Crystal, Symmetry, Functional, Lowest empty 4f level in r2SCAN+U [eV], Energy position of the topmost occupied 4f state from r²SCAN+U [eV]
CuNiEu, Imma, "r²SCAN+U, with Eu²⁺ and U = 5 eV", 8.0, -1.5
europium(II) orthosilicate, C2/m, "r²SCAN+U, with Eu²⁺ and U = 5 eV", 12.8, 2.3
Cu2Pt3Eu, P6/mmm, "r²SCAN+U, with Eu²⁺ and U = 5 eV", 9.1, -1.0
Eu3CaSi2O8, P-3m1, "r²SCAN+U, with Eu²⁺ and U = 5 eV", 12.4, 1.9
EuPO3, P2_1/c, "r²SCAN+U, with Eu²⁺ and U = 5 eV", 12.4, 1.7
MgEu2H6, P-3m1, "r²SCAN+U, with Eu²⁺ and U = 5 eV", 9.3, -1.0
Eu2BrF3, P-3m1, "r²SCAN+U, with Eu²⁺ and U = 5 eV", 13.4, 2.8
EuLi2SiO4, I-42m, "r²SCAN+U, with Eu²⁺ and U = 5 eV", 12.9, 2.6
EuSi(PO4)2, C2/m, "r²SCAN+U, with Eu²⁺ and U = 5 eV", 13.1, 2.3
EuLaRbF6, P-62c, "r²SCAN+U, with Eu²⁺ and U = 5 eV", 14.7, 3.8
Eu3(BO3)2, R-3, "r²SCAN+U, with Eu²⁺ and U = 5 eV", 12.1, 2.0
PdRhEu2, Amm2, "r²SCAN+U, with Eu²⁺ and U = 5 eV", 9.3, -0.9
Eu2GeS4, P2_1, "r²SCAN+U, with Eu²⁺ and U = 5 eV", 10.7, 0.5
Ga2RhEu, Cmcm, "r²SCAN+U, with Eu²⁺ and U = 5 eV", 8.9, -1.3
Eu2BN2I, R-3m, "r²SCAN+U, with Eu²⁺ and U = 5 eV", 11.2, 1.0
NaEuYF6, P3, "r²SCAN+U, with Eu²⁺ and U = 5 eV", 15.7, 4.8
EuBeBF7, R3m, "r²SCAN+U, with Eu²⁺ and U = 5 eV", 14.1, 3.2
Eu2H2S, P-3m1, "r²SCAN+U, with Eu²⁺ and U = 5 eV", 10.9, 0.7
Eu2SbI, R-3m, "r²SCAN+U, with Eu²⁺ and U = 5 eV", 9.0, -1.5
PdIrEu2, Fm-3m, "r²SCAN+U, with Eu²⁺ and U = 5 eV", 9.4, -0.6
Sn2IrEu, Cmcm, "r²SCAN+U, with Eu²⁺ and U = 5 eV", 8.9, -1.5
CoEu2H6Cl, R-3m, "r²SCAN+U, with Eu²⁺ and U = 5 eV", 10.8, 0.6
Li2EuGeSe4, I-42m, "r²SCAN+U, with Eu²⁺ and U = 5 eV", 10.0, -0.4
CuEuSeF, P4/nmm, "r²SCAN+U, with Eu²⁺ and U = 5 eV", 9.9, -0.8